DFT results

Q: What does PBEsol give for InNi (P3m1, #156) (in the AgIn lattice)?
A: The spin polarisation near the Fermi level is -39.00 % and the largest spin moment on one atom is 0.221 μB.